Simulation summary

| formula | space group | functional | EFG V_zz (Rb) [×10²¹ V/m²] | EFG asymmetry parameter η at the Rb site | magnitude of e²qQ/h at the Rb site [MHz] | highest NQR transition frequency for Rb [MHz] | EFG V_zz (Li) [×10²¹ V/m²] | EFG asymmetry parameter η at the Li site |
|---|---|---|---|---|---|---|---|---|
| RbLiBi2Mo4O16 | No. 15 | r²SCAN | -5.88 | 0.84 | 19.0 | 10.6 | 0.143 | 0.38 |